Computed values

## LiNbO3-type lithium tantalate, Ar at an interstitial site (Ar_i)
r2SCAN meta-GGA results
remark: the guest may have taken a host atom's site
distance from the Ar atom to its nearest neighbour, Li (charge +4): 2.19 Å
distance from the Ar atom to its nearest neighbour, Li (charge +3): 2.18 Å
distance from the Ar atom to its nearest neighbour, Li (charge +2): 2.20 Å
distance from the Ar atom to its nearest neighbour, O (charge 0): 2.40 Å